When Rb₃Mg₂SnBr₉ in P-3m1 is calculated with r2SCAN+rVV10, the field gradient Vzz (Mg) is 0.047 ×10²¹ V/m², the field gradient's asymmetry (Mg) is 0.00, the quadrupole coupling size (Mg) is 0.226 MHz, the highest NQR line (Mg) is 0.068 MHz, the field gradient Vzz (Sn) is -0.45 ×10²¹ V/m² and the field gradient's asymmetry (Sn) is 0.00.
We ran r2SCAN on La3ScIr8 in R3m and found that its reflectance (450 nm) is 64 %, its reflectance (550 nm) is 64 %, its reflectance (633 nm) is 70 % and its reflectance (650 nm) is 70 %.
When Y₃ScSb₄ in P2/c is calculated with r2SCAN+rVV10, the nearest neighbours (Sc–Sb) is 2.99 Å and the nearest neighbours (Y–Sb) is 3.05 Å.
When Rb₂AgYF₆ in P2₁/c is calculated with r2SCAN, the mean Bader charge (Rb) is 0.91 e, the mean Bader charge (Ag) is 0.79 e, the mean Bader charge (Y) is 2.35 e and the mean Bader charge (F) is -0.83 e.
When Ni(NH₃)₄(SCN)₂ in C2/m is calculated with r2SCAN+rVV10, the electrons per atom (filled shells, H 1s) is 0.5, the band centre from the valence band top (filled shells, H 1s) is -7.43 eV, the electrons per atom (filled shells, S 3p) is 4.4 and the band centre from the valence band top (filled shells, S 3p) is -2.53 eV.
When HfZr₃Al₈ in R3m is calculated with r2SCAN, the states at the Fermi level is 0.20 per eV per atom.
We ran r2SCAN+rVV10 on Rb₄CaBr₆ in R-3c and found that its distance to the next valence band is 0.00 eV.
We ran r2SCAN on LiCuPaS₃ in P2₁/m and found that its magnetic moment is 0.00 μB/atom.
We ran r2SCAN+rVV10 on C₁₅H₁₅Cl₂N₃O₄ in P-1 and found that its formation energy is -0.24 eV/atom.
When La₃Cu₂Ga₄ in C2/m is calculated with r2SCAN, the mean Bader charge (La) is 1.42 e, the mean Bader charge (Cu) is -0.61 e and the mean Bader charge (Ga) is -0.76 e.
When Pb2OI2 in C2/m is calculated with r2SCAN+rVV10, the nearest neighbours (Pb–O) is 2.15 Å and the nearest neighbours (Pb–I) is 3.25 Å.
When rubidium lead trichloride in R-3 is calculated with r2SCAN+rVV10, the electron density of states mass is 0.87 m_e, the effective density of conduction states at 300 K is 2e+19 per cm³, the distance to the next conduction band is 1.06 eV, the hole mass is 5.6 m_e, the hole density of states mass is 4.3 m_e and the effective density of valence states at 300 K is 2.2e+20 per cm³.
We ran r2SCAN+U on barium nickel vanadate in R-3 and found that its electron density of states mass is 13 m_e, its effective density of conduction states at 300 K is 1.2e+21 per cm³, its distance to the next conduction band of its spin is 0.25 eV, its hole mass is 3.5 m_e, its hole density of states mass is 8.6 m_e and its effective density of valence states at 300 K is 6.3e+20 per cm³.
When Re₃N in P-6m2 is calculated with r2SCAN, the resistivity times mean free path along worst axis is 10.4 ×10⁻¹⁶ Ω m².
We ran r2SCAN+rVV10 on Sc₅MgSb₆ in C2/m and found that its absorption of a small sphere in water (400 to 700 nm) is 13 μm²/μm³ and its absorption of a small sphere in water (700 to 1350 nm) is 5.1 μm²/μm³.
When HoIrSi in Pnma is calculated with r2SCAN, the interband ε2 (3 eV) is 12 and the interband ε2 (5 eV) is 9.1.
When Li₄Sr₃As₂P₂ in Immm is calculated with r2SCAN, the nearest neighbours (P–P) is 2.28 Å, the nearest neighbours (Li–As) is 2.67 Å, the nearest neighbours (Sr–As) is 3.13 Å and the nearest neighbours (Li–Sr) is 3.14 Å.
We ran r2SCAN on K₄Cm₂(CO₃)₃F₄ in C2 and found that its sizes of spin moments (with spin-orbit coupling, Cm) is 6.19 μB.
We ran r2SCAN on YFe₃CoB in P6/mmm and found that its mean Bader basin volume (Y) is 14.3 Å³, its mean Bader basin volume (Fe) is 13.2 Å³, its mean Bader basin volume (Co) is 14.7 Å³ and its mean Bader basin volume (B) is 10.3 Å³.
We ran HSE06 on Ag2Te2Se3 in P-1 and found that its calculated band gap with spin-orbit coupling is 0.00 eV.
We ran r2SCAN on YMg₂Au in F-43m and found that its interband ε2 (3 eV) is 18 and its interband ε2 (5 eV) is 6.3.
We ran r2SCAN+rVV10 shifted to the HSE06 gap on RbNaNpCl5 in C2/c and found that its refractive index at long wavelengths is 1.61, its electronic permittivity is 2.59, its refractive index at 589 nm is 1.63, its birefringence at long wavelengths is 0.021, its birefringence at 589 nm is 0.023 and its Abbe number is 40.
We ran HSE06 on YUS₄ in C2/m and found that its calculated least direct gap is 2.37 eV.
When Hf4Bi2AsP in P-3m1 is calculated with r2SCAN, the mean Bader charge (Hf) is 1.57 e, the mean Bader charge (Bi) is -1.21 e, the mean Bader charge (As) is -1.86 e and the mean Bader charge (P) is -2.01 e.
When Zn₄Ga₅Al₂ in C2/m is calculated with r2SCAN, the reflectance (450 nm) is 84 %, the reflectance (550 nm) is 83 %, the reflectance (633 nm) is 83 % and the reflectance (650 nm) is 83 %.
When LuCOB in Cm is calculated with r2SCAN, the electron density of states mass is 0.63 m_e, the effective density of conduction states at 300 K is 1.3e+19 per cm³, the distance to the next conduction band is 0.82 eV, the hole mass is 6.1 m_e, the hole density of states mass is 8.7 m_e and the effective density of valence states at 300 K is 6.4e+20 per cm³.
When MgIr₃Al₂ in P4/mmm is calculated with r2SCAN, the interband ε2 (0.5 eV) is 27, the interband ε2 (0.75 eV) is 18, the interband ε2 (1 eV) is 8.9, the interband ε2 (1.25 eV) is 7.7, the interband ε2 (1.5 eV) is 9.3 and the interband ε2 (2 eV) is 13.
We ran r2SCAN on LaRhGe₂Si in I4mm and found that its field gradient Vzz (La) is 3.11 ×10²¹ V/m², its field gradient's asymmetry (La) is 0.00, its quadrupole coupling size (La) is 15.5 MHz, its highest NQR line (La) is 3.32 MHz, its field gradient Vzz (Rh) is -3.95 ×10²¹ V/m² and its field gradient's asymmetry (Rh) is 0.00.
When TiPd₆Sn in P4/mmm is calculated with r2SCAN, the states at Fermi level with spin-orbit coupling is 0.23 per eV per atom.
We ran r2SCAN+rVV10 on NpBrCl₄ in P-1 and found that its magnetic moment is 0.33 μB/atom.
We ran r2SCAN on Bi₃GaO₆ in P2₁/c and found that its electrons per atom (filled shells, Bi 6s) is 1.8, its band centre from the valence band top (filled shells, Bi 6s) is -8.48 eV, its electrons per atom (filled shells, Bi 6p) is 1.4, its band centre from the valence band top (filled shells, Bi 6p) is -3.86 eV, its electrons per atom (filled shells, Ga 4s) is 0.5 and its band centre from the valence band top (filled shells, Ga 4s) is -5.94 eV.
When KTi₈O₁₆ in P-1 is calculated with r2SCAN+U, the volume is 12.3 Å³/atom.